Computed values

vdW-DF-cx predicts that Ti4ZnC2Sb (space group P-6m2, No. 187) (keeping the Ti4AuC2Sb lattice) has a density of states within about 0.2 eV of the Fermi energy of 0.536 states/eV per atom.
TASK gives SnSiGe2 (space group P-4m2) (-2.25% biaxial strain in the (001) plane, other dimensions held) a computed direct band gap of 0.933 eV.
r²SCAN gives the strontium calcium platinum germanide SrCaPt2Ge6 (space group Amm2, No. 38) a wavenumber of the lowest-lying optical phonon at the Brillouin zone centre (negative if imaginary) of 77.79 cm-1.
mBEEF predicts that TaSTe (space group F-43m, No. 216) has a cell volume per atom of 24.6 Å3/atom.
BEEF-vdW gives MoVS2Se2 (space group P3m1, No. 156) a wavenumber of the lowest-lying optical phonon at the Brillouin zone centre (negative if imaginary) of 15.53 cm-1.
HISS gives NbCoMo4 (space group Cmm2) (+2.4% biaxial strain in the (001) plane) a cell volume per atom of 15.1 Å3/atom.
GGA-PBEsol gives Cs2KZrOBr5 (space group I4mm, No. 107) (remark: without LO-TO splitting) a top zone-centre optical mode of 826 cm-1.
WC gives Ta3AlC2 MAX phase a density of states within about 0.4 eV of the Fermi energy of 0.195 states/eV per atom.
rVV10 predicts that SeOF2 (space group P1, No. 1) (pressurized to 1 GPa) has a computed band gap of 3.52 eV.
MACE-MPA-0 (machine-learned potential) gives MgCu2GeTe4 (space group I-42m, No. 121) (remark: without LO-TO splitting) a top zone-centre optical mode of 230 cm-1.
PET-MAD-S 1.6 (machine-learned potential) predicts that KYF4 (space group P4/mmm) has an E_f of -4.04 eV atom⁻¹.
HSE06 gives the barium platinum gold arsenide Ba3Pt2AuAs3 (space group R32, No. 155) (remark: doubtful) an excess enthalpy over a mechanical mixture of P-6m2 BaAuAs and P-6m2 BaPtAs of -9.463 meV atom⁻¹.
mTASK predicts that Na2H2S (space group C2/c, No. 15) (remark: doubtful) has a direction-averaged hole mass mh (harmonic mean) of 3.747 m₀.
r²SCAN+rVV10+SOC gives the tin cadmium selenide SnCd4Se5 (space group I-4, No. 82) ((001) plane strained biaxially by +3%, remaining dimensions unchanged) a ΔE vs. the undeformed cell of 15.95 meV atom⁻¹ and an average of the two in-plane principal stresses (tension taken as positive) of 2.673 GPa.
r²SCAN+D3(BJ) gives Mg3Te2S (space group Cm, No. 8) a cell volume per atom of 29.5 Å3/atom.
vdW-DF-cx predicts that the Sn-Cu-In compound Sn2CuIn (space group P4/mmm, No. 123) has a cell volume per atom of 22.7 Å3/atom.